Calculated properties

## Zr₂Co₂Ag (P4/mbm, tetragonal)
r2SCAN results
maximum sphere-projected spin moment: 1.31 μB
average spin splitting in the highest 1 eV of occupied states: 0.064 eV
mean spin splitting ⟨ΔE_s⟩ of the empty bands (lowest 1 eV): 0.067 eV
maximum current spin polarization: 37 %
stabilization energy of the best altermagnetic state over the best competing magnetic state: 17 meV per magnetic atom

## HfSnS₃ (Pnma, orthorhombic)
r2SCAN+rVV10 shifted to the HSE06 gap results
n(0): 2.87
ion-clamped dielectric constant: 8.22
589 nm refractive index: 3.24
birefringence in the long-wavelength limit: 0.079
589 nm birefringence: 0.108
direct absorption onset at α = 1 μm⁻¹: 2.16 eV